We ran optB88-vdW on the (110) surface plane of LiRuGa2 [#225] (6.4-Å-thick slab) (remark: doubtful: it includes the strain energy of another functional's geometry) and found that its surface energy per unit area is 1.12 J/m^2. When the (001) surface plane of FeB-type manganese monoboride [#62] (4.1-Å-thick slab) is calculated with DFT-PBE (remark: doubtful), the surface energy per unit area is 2.98 J/m^2. When the (110) surface of BeSnP2 [I-42d] (5.7 Å film) is calculated with DFT-PBEsol, the surface energy per unit area is 1.04 J/m^2. We ran rev-vdW-DF2 on the (0001) surface plane of elemental silver (Ag) [#166] (21.8-Å-thick slab) and found that its surface energy per unit area is 1.04 J/m^2. In the lab, Ag (Fm-3m) shows a mean surface energy of 1.14 J/m² (crystal-vapor). We ran rSCAN on the (110) surface plane of gallium(III) phosphide (GaP) (15.4-Å-thick slab) (remark: doubtful: it includes the strain energy of another functional's geometry) and found that its surface energy per unit area is 0.91 J/m^2. As measured, it has a surface energy of 1.9 J/m² (zinc-blende, (110) face). When the (110) surface of FeCo2Pt3 [P4/mmm] (3.8 Å film) is calculated with DFT-PBEsol, the surface energy per unit area is 2.48 J/m^2. When the (0001) surface plane of hcp lithium metal [#194] (10.0-Å-thick slab) is calculated with MEAM (force field), the surface energy per unit area is 0.37 J/m^2. We ran LAK on the (11-20) surface plane of GaAlP2 [#156] (9.7-Å-thick slab) (remark: doubtful: it includes the strain energy of another functional's geometry) and found that its surface energy per unit area is 0.91 J/m^2. We ran DFT (LDA) on the (110) surface plane of Sc2AlN3 [#139] (4.4-Å-thick slab) (remark: doubtful: it includes the strain energy of another functional's geometry) and found that its surface energy per unit area is 1.45 J/m^2. When the (001) surface plane of TaNb2CN2 [#71] (14.0-Å-thick slab) is calculated with DFT (LDA), the surface energy per unit area is 2.22 J/m^2. We ran PET-MAD-S 1.6 (machine-learned potential) on the (010) surface plane of TaWMo [#65] (6.8-Å-thick slab) and found that its surface energy per unit area is 3.26 J/m^2. When the (110) surface plane of rock-salt lithium chloride [#225] (9.0-Å-thick slab) is calculated with DFT (LDA), the surface energy per unit area is 0.48 J/m^2. We ran MEAM (force field) on the (100) surface plane of Fe2Co [#69] (7.0-Å-thick slab) and found that its surface energy per unit area is 2.39 J/m^2. When the (001) surface of α-cristobalite SiO2 [P41212] (12.4 Å film) is calculated with DFT-PBEsol (remark: doubtful: it includes the strain energy of another functional's geometry), the surface energy per unit area is 1.99 J/m^2. Measurements on SiO2 (phase not stated) find a mean surface energy of 0.287 J/m² (surface free energy in vacuo). We ran DFT-PBEsol on the (110) surface plane of RuRhAl2 [#123] (8.4-Å-thick slab) and found that its surface energy per unit area is 2.46 J/m^2. When the (100) surface of orthorhombic OsB2 [Pmmn] (7.2 Å film) is calculated with DFT-PBEsol, the surface energy per unit area is 2.89 J/m^2.